Simulation summary

## Si, C at an interstitial site adjacent to B at a substitutional site, charge +1, C3v symmetry, local vibrational mode: the 2nd highest of 2
DFT (r2SCAN) results
remark: the structure may be metastable in r2SCAN
harmonic wavenumber: 620 cm⁻¹
harmonic frequency calculated in the 64-atom host supercell with one k-point: 621 cm⁻¹
harmonic vibrational wavenumber after ¹²C → ¹³C isotopic substitution of the defect's C: 610 cm⁻¹
mode wavenumber in the harmonic approximation (defect B as B-10 rather than B-11): 626 cm⁻¹
wavenumber ν̃ in the harmonic approximation (Si-30 replacing one Si-28 atom 1.91 Å away from the defect's B): 613 cm⁻¹